formula & space group & theory & result \\
\hline
monoclinic Sr(NH2)2 & P2_1/c & r²SCAN+rVV10 & largest acousto-optic figure of merit for longitudinal sound 10.40 10⁻¹⁵ s³/kg; largest Brillouin figure n⁷p²/ρv 184.2 10⁻⁹ m² s/kg; change of the mean refractive index with pressure 13.64 10⁻³ per GPa \\
monoclinic V2WO8 & Cm & r²SCAN+rVV10 & largest acousto-optic figure of merit for longitudinal sound 68.90 10⁻¹⁵ s³/kg; largest Brillouin figure n⁷p²/ρv 1286.6 10⁻⁹ m² s/kg; change of the mean refractive index with pressure 18.38 10⁻³ per GPa; largest stress-optic coefficient 25.46 per TPa \\
tetragonal Nd2LuGa5O12 & I-42d & r2SCAN & largest acousto-optic figure of merit for longitudinal sound 0.40 10⁻¹⁵ s³/kg; largest Brillouin figure n⁷p²/ρv 1.9 10⁻⁹ m² s/kg; change of the mean refractive index with pressure -0.75 10⁻³ per GPa; largest stress-optic coefficient 3.12 per TPa \\
RbAsCl6 & F-43m & r²SCAN+rVV10 & largest acousto-optic figure of merit for longitudinal sound 135.39 10⁻¹⁵ s³/kg; largest Brillouin figure n⁷p²/ρv 894 10⁻⁹ m² s/kg; change of the mean refractive index with pressure 79.17 10⁻³ per GPa; largest stress-optic coefficient 44.43 per TPa \\
HfZrCl8 & C2 & r²SCAN+rVV10 & largest acousto-optic figure of merit for longitudinal sound 64.63 10⁻¹⁵ s³/kg; largest Brillouin figure n⁷p²/ρv 694 10⁻⁹ m² s/kg; change of the mean refractive index with pressure 40.23 10⁻³ per GPa; largest stress-optic coefficient 11.11 per TPa \\